Computed values

| crystal | symmetry | system | functional | computed bandgap [eV] | experiment |
|---|---|---|---|---|---|
| Pd₂K₄SO₅ | Cm | - | r²SCAN | 0.9 | - |
| Hf4InB2P | P-6m2 | - | HSE06 | 0.0 | - |
| ordered Sn₀.₇₅Ge₀.₂₅O₂ | P4̄m2 | -1% (110) biaxial strain | r²SCAN | 1.8 | - |
| TiO2(B) | C2/m | - | HSE06 | 4.4 | band gap 3.15 eV (bronze, TiO2(B)) |
| AlTi₃C | Pm3̄m | +1.5% [110] uniaxial strain | HSE06 | 0.0 | - |
| W2Re2TeSSe6 | Pm | - | rev-vdW-DF2 | 0.0 | - |
| D022 NbAl3 | I4/mmm | -1.6% biaxial strain in the (110) plane | HSE06 | 0.0 | unstrained NbAl3 (tI8 (Al3Ti type), I4/mmm): band gap 0 eV (a metal, no gap) |
| WMoTaC3 | P-6 | on the lattice of WMoCrC3 | HSE06 | 0.0 | - |